r2SCAN ΔSCF on r2SCAN+rVV10 geometries run on amorphous HfO2 with 6.7 OH per nm², Hf atom (in C6H17HfN2O; bonded to O and 2 N, and to 3 O of the surface) of the adsorbed product of the step O-Hf(NEtMe)3* + H2O → O-Hf(NEtMe)2(OH)* + HNEtMe (earlier: Hf(NEtMe)4 binds at O-H and loses NEtMe as HNEtMe), coverage 0.84 per nm² (remark: not checked against measurements; one small patch, and a learned potential made the glass; the product may have lower forms; less sure for a transition metal in a compound) finished: shift in Hf 4f7/2 binding energy from that of Hf with 4 N nearest neighbours in Hf(NEtMe)4 vapour = -0.21 eV, Hf 4f7/2 ΔBE (initial state) relative to Hf bonded to 4 N in gaseous tetrakis(ethylmethylamino)hafnium = 0.43 eV, final-state (screening) contribution to the Hf 4f7/2 core-level shift relative to Hf bonded to 4 N in gaseous Hf(NEtMe)4 = -0.64 eV